Calculated properties

| crystal | symmetry | case | method | remark | result |
|---|---|---|---|---|---|
| beta-zirconium nitride bromide | - | N monovacancy | DD-RSH-CAM | further charges may be stable | E(+3/+2) - E_VBM 0.77 eV; E_CBM - E(+3/+2) 2.13 eV; E(+2/+1) - E_VBM 1.17 eV; E_CBM - E(+2/+1) 1.73 eV |
| MgAlSi | Pnma | (101) surface, ending in MgSi over Mg | r²SCAN | - | mean in-plane tensile surface stress 1.8 N/m |
| K3VO3S | P2_1/m | K monovacancy, Wyckoff position 2e (0.72, 0.25, 0.22), at the chemical potential limit most favorable to the defect | r2SCAN with HSE06 band edges | further charges may be stable | formation energy (charge 0, Fermi level at VBM) 1.61 eV; formation energy (charge -1, Fermi level at VBM) 2.74 eV |
| La5O2NS4 | C2/m | La monovacancy, 4i, frac. coords. 0.27 0 0.21, growth conditions minimizing the defect's E_form | r2SCAN with HSE06 band edges | further charges may be stable | formation energy for EF in the middle of the band gap 3.94 eV |
| (100) zircon-type ytterbium vanadate surface | - | O-terminated, with YbVO2 beneath | r²SCAN | - | displacement of surface oxygen atoms away from the middle of the slab -0.06 angstrom |
| Ca3HgBr8 | R-3m | - | HSE | - | theoretical electronic band gap of a single layer 3.30 eV |
| Zn3BeTe4 | P-43m | interstitial H | r2SCAN+rVV10 with HSE06 band edges | - | E(+1/−1) - E_VBM 0.83 eV; E_CBM - E(+1/−1) 1.95 eV |
| YbCuW2O8 | P2/c | (011) surface, ending in O (out of CuO) over half a plane of O, Cu (out of CuO) and W | r²SCAN | - | work function Φ 6.2 eV |
| (001) Pt3Ge surface | C2/m | terminated by half a plane of Pt, with Ge beneath | r²SCAN | - | displacement of surface platinum atoms away from the middle of the slab -0.38 angstrom |
| Ag2ZnIn2S5 | Cm | interstitial H | HSE | - | E(+1/0) - E_VBM 1.22 eV; E_CBM - E(+1/0) 0.02 eV |
| alpha-divanadium pentoxide | - | Cl at the O position, on the 4e position, fractional coordinates 0.25, 0.1, 0.49 | r2SCAN+rVV10 with HSE06 band edges | further charges may be stable | zero-phonon energy for hole capture at a centre of charge 0 2.76 eV; E_rel (h⁺ capture at q = 0) 0.50 eV; average phonon energy for hole capture in charge state 0 90 meV; lower bound on the electron–phonon coupling strength (Huang–Rhys S) for hole capture at defect charge 0 5.5; classical nonradiative hole-trapping barrier (defect charge 0 before capture) 2.58 eV; emission peak energy for radiative hole capture in charge state 0 2.26 eV |
| tetragonal tin(II) oxide | P4/nmm | Al hopping between interstitial positions, +1 charge state | HSE | r2SCAN's barrier changed by +0.39 eV from the smaller supercell to the larger, so it may not be converged in the cell's size | migration barrier within the (0 0 1) plane 1.79 eV |
| CuMgVO4 | Cmcm | Mo at the vanadium position | r2SCAN with HSE06 band edges | further charges may be stable | zero-phonon energy for hole capture at a centre of charge 0 1.74 eV; E_rel (h⁺ capture at q = 0) 0.52 eV; average phonon energy for hole capture in charge state 0 70 meV; lower bound on the electron–phonon coupling strength (Huang–Rhys S) for hole capture at defect charge 0 7.5; classical nonradiative hole-trapping barrier (defect charge 0 before capture) 0.71 eV; emission peak energy for radiative hole capture in charge state 0 1.22 eV |
| KPa(AsO4)2 | P-3m1 | O vacancy | DD-RSH-CAM | further charges may be stable; The perfect crystal gains by a distortion that a defect or a carrier set off in another calculation, so it is probably unstable at 0 K, and these numbers are for the undistorted form | E(+2/+1) - E_VBM 2.53 eV; E_CBM - E(+2/+1) 4.85 eV; E(+1/0) - E_VBM 2.65 eV; E_CBM - E(+1/0) 4.73 eV |
| (10-1) α-lanthanum disulphide surface | P2_1/c | La-terminated, with S beneath, from the bulk band edges | HSE | - | EA 3.6 eV |
| K2AgSbS4 | Pnn2 | K vacancy, site 2b at 0 0.5 0.34 | r2SCAN+rVV10 with HSE06 band edges | further charges may be stable | E(0/−1) - E_VBM 0.25 eV; E_CBM - E(0/−1) 1.96 eV |